## amorphous InGaZnO4 of low density (4.75 g/cm³), In atom (bonded to 5 O; 2.99 Å from the defect) at interstitial H (charge -1; as H on metal; nearest metals In at 1.7 Å, In at 3.0 Å, Ga at 3.2 Å, In at 3.3 Å and Zn at 3.6 Å)
r2SCAN results
remark: not checked against measurements; a learned potential made the glass; usually not the lowest form at this charge; without the cell's charged background, about 0.2 eV higher per unit of positive charge; with the core hole its sign may differ
In 1s binding energy shift in the initial-state approximation, relative to the In mean in the pristine film: -0.07 eV
initial-state In 1s core-level binding energy shift relative to the same atom in the defect-free structure: -0.16 eV